Computed values

Task: estimate the r2SCAN+rVV10 result for Cu1 In2 Se4 (I-4).
Answer: colour CIELAB (L*) 53, colour CIELAB (a*) -3, colour CIELAB (b*) -14 and colour CIELAB (C*) 14

Q: What does DFT-r2SCAN give for Ir1 Rh1 Sc1 Ti1 (F-43m)?
A: The colour CIELAB (L*) is 72, the colour CIELAB (a*) is 5, the colour CIELAB (b*) is 3 and the colour CIELAB (C*) is 6.

Task: estimate the DFT-r2SCAN result for Ba2 Ir12 Si7 (P-6).
Answer: colour CIELAB (L*) 77, colour CIELAB (a*) 3, colour CIELAB (b*) 1 and colour CIELAB (C*) 3

Task: estimate the DFT-r2SCAN result for Al4 Cu1 Ni3 Y2 (P-4m2).
Answer: colour CIELAB (L*) 80, colour CIELAB (a*) 3, colour CIELAB (b*) 8 and colour CIELAB (C*) 9

Q: What does DFT-r2SCAN give for Au2 Cd1 Y1 (Fm-3m)?
A: The colour CIELAB (L*) is 87, the colour CIELAB (a*) is -2, the colour CIELAB (b*) is 24 and the colour CIELAB (C*) is 24.

Q: What does DFT-r2SCAN give for As1 Ge3 Sc8 Te4 (R-3m)?
A: The colour CIELAB (L*) is 69, the colour CIELAB (a*) is 5, the colour CIELAB (b*) is 1 and the colour CIELAB (C*) is 5.

Task: estimate the DFT-r2SCAN result for Y3RhPt2GaSn2 (Amm2).
Answer: colour CIELAB (L*) 75, colour CIELAB (a*) -3, colour CIELAB (b*) 1 and colour CIELAB (C*) 3

Task: estimate the DFT-r2SCAN result for Pd2 Pt1 Sb4 (C2/m).
Answer: colour CIELAB (L*) 83, colour CIELAB (a*) 0.00, colour CIELAB (b*) 0.00 and colour CIELAB (C*) 0.00